DFT results

The (10-10) surface of BaRuV2O8 (P-3m1) (4.8 Å film) was studied in DFT-PBEsol, where its electronic density of states near the Fermi level (within about 0.2 eV) equals 0.628 states/eV per atom, its spin polarization around the Fermi energy equals 86.17 % and its largest local magnetic moment (spin contribution) equals 0.457 μ_B.
Within DFT-PBEsol, LaAuS2 (Pmma) is found to have a K0 of 53 GPa.
A substitutional Bi impurity at the Sc site (next to 3 Sb, 2 Sc and 3 Te) in Sc10Sb3Te3 (P-62m) (site fraction 1/20) was studied in DFT-HSE06, where its electronic density of states near the Fermi level (within about 0.4 eV) equals 0.573 states/eV per atom.
Ca3Ag2Ge4 (C2/m) was studied in MACE-MPA-0 (machine-learned potential), where its K0 equals 52 GPa.
Within DFT (LDA), neutral H in an interstitial position in Ge7Si4C (Cm) (vs. pure elements, 36 atoms/cell) (remark: doubtful: it includes the strain energy of another functional's geometry) is found to have a defect formation energy of -1.19 eV.
A substitutional Nb impurity at the Sn site in chalcopyrite-type zinc tin phosphide (site fraction 1/8) was studied in DFT-r2SCAN, where its unit cell dimension a equals 5.637 angstrom, its c equals 11.32 angstrom, its avg. dopant–NN distance (4 neighbors) equals 2.433 angstrom and its per-atom volume change ΔV/V0 equals -0.470 %.
Within PBEsol+D3, ordered CdSe0.2Te0.8 (010) (Imm2) (11.3-Å-thick slab) (remark: doubtful: it includes the strain energy of another functional's geometry) is found to have a surface energy of 0.46 J/m².
The neutral Si self-interstitial in Zr2PdSi2 (P4/mbm) (vs. pure elements, 40 atoms/cell) was studied in DFT-HSE06 (remark: doubtful: it includes the strain energy of another functional's geometry), where its defect formation energy equals 1.15 eV.
Within DFT-PBEsol, a neutral Pd antisite on the Ga site in Nb6PdGa (Pm-3) (32 atoms per supercell) is found to have an electronic density of states near the Fermi level (within about 0.4 eV) of 1.107 states/eV per atom.
Nb5WMn4 (P4/mmm) was studied in DFT-r2SCAN, where its volume equals 14.8 Å³ per atom.
Neutral H in an interstitial position in rhombohedral scandium fluoride (R-3c) (32 atoms per supercell) was studied in AM05, where its calculated width of the largest electronic gap close to EF equals 3.990 eV and its calculated gap between the highest occupied and lowest unoccupied levels equals 3.990 eV.
Within DFT-PBEsol, the (100) surface of LaRuGe (P4/nmm) (12.9 Å film) is found to have a surface energy of 1.31 J/m².